formula  space group  method  states at the Fermi level [per eV per atom]
yttrium gallium sulfide (Y<sub>6</sub>GaS<sub>5</sub>)  C2/m  r²SCAN  0.33
silver telluride (Ag<sub>3</sub>Te<sub>2</sub>)  Ibam  r²SCAN  0.43
intermetallic Sr<sub>2</sub>Au<sub>4</sub>Zn<sub>3</sub>Al  P-4m2  r²SCAN  0.40
zirconium germanide (Zr<sub>5</sub>Ge<sub>2</sub>)  C2/c  r²SCAN  0.74
Ca3Pt3Ge  C2/m  r²SCAN  0.39
intermetallic V<sub>12</sub>IrAl<sub>3</sub>  Pmmm  r²SCAN  1.17
Zr2As  Pnma  r²SCAN  0.72
barium indium arsenide (Ba<sub>2</sub>In<sub>2</sub>As<sub>3</sub>)  C2/m  r²SCAN+rVV10  0.073
intermetallic Ti<sub>2</sub>PdPt<sub>5</sub>  Pbam  r²SCAN  0.21
intermetallic Ba<sub>2</sub>MgPt<sub>3</sub>Ga<sub>4</sub>  P-4m2  r²SCAN  0.62
TaFe4Pt  F-43m  r²SCAN  0.33
intermetallic ScMg<sub>2</sub>Cu  I4/mmm  r²SCAN  0.70
intermetallic Cu<sub>4</sub>AuZn  P2<sub>1</sub>/m  r²SCAN  0.27
intermetallic BaCaMg<sub>17</sub>  R3m  r²SCAN  0.48
intermetallic MgTiRhPd  F-43m  r²SCAN  0.70
intermetallic VWMo<sub>3</sub>  Cmcm  r²SCAN  0.42
titanium niobium antimonide (Ti<sub>2</sub>NbSb<sub>2</sub>)  Cmc2<sub>1</sub>  r²SCAN  0.79
Ca3Au3Zn  C2/m  r²SCAN  0.48
intermetallic Ta<sub>2</sub>MoIr  Fm-3m  r²SCAN  0.69
zirconium palladium germanide (ZrPd<sub>7</sub>Ge<sub>2</sub>)  I4/mmm  r²SCAN  0.22
rubidium mercury bromide (Rb<sub>2</sub>HgBr)  Cmcm  r²SCAN+rVV10  0.42
Pd<sub>8</sub>SbTe<sub>2</sub>  C2/m  r²SCAN  0.38
intermetallic EuAgIn  Imm2  r²SCAN  0.72
intermetallic CoPd<sub>2</sub>  C2/m  r²SCAN  0.71